First-principles data

[r²SCAN+rVV10] arsenic-tellurium-selenium-sulfur glass (13 at.% As, 15 at.% Te, 41 at.% Se and 31 at.% S) (remark: a learned potential made the glass; this method failed its lab check; its conductivities tend to be low): Allen-Feldman thermal conductivity at 300 K = 0.133 W/(m K), thermal diffusivity at 300 K = 0.102 mm²/s
[r²SCAN+rVV10] Al-Si-O glass (cation ratio Al:Si = 68:32) (remark: a learned potential made the glass; this method failed its lab check; its conductivities tend to be low): Allen-Feldman thermal conductivity at 300 K = 1.20 W/(m K), thermal diffusivity at 300 K = 0.547 mm²/s